{"compound": "Ta4CN3", "space_group": "#187", "system": "N-site O (site 1 of 2), substitution level 1/12", "method": "BLYP", "density of states within about 0.4 eV of the Fermi level [states/eV per atom]": 0.295}
{"compound": "CaZnPH", "space_group": "#186", "system": "(11-20) slab, d_slab = 9.9 Å", "method": "HISS", "electron affinity [eV]": 2.51}
{"compound": "MnP-type WP", "space_group": "Pnma", "system": "(010) surface, 9.7 Å film", "method": "HSE06", "remark": "doubtful: it includes the strain energy of another functional's geometry", "surface energy [J/m²]": 2.26}
{"compound": "Ta4Mo", "space_group": "R-3m", "system": "(10-11) surface, 11.5 Å film", "method": "LDA", "density of states within about 0.2 eV of the Fermi level [states/eV per atom]": 1.034}